DFT results

compound; symmetry; case; method; remark; result
VSi₂ (vanadium disilicide); P6₂22; C40, tension ∥ [10-10], all other σ_ij = 0; r2SCAN; this method missed its lab check; "tensile σ_ideal (first true-stress peak) 26.7 GPa; normalised ideal strength σ_id/E 0.070"
an extra Ni atom in hydrogenated amorphous carbon (a-C:H) with 36% H; -; Fermi level at mid-gap; DD-PBE0 on r2SCAN geometries; "not checked against measurements; the glass is a bond-switching model"; thermodynamically stable charge state 0.00 e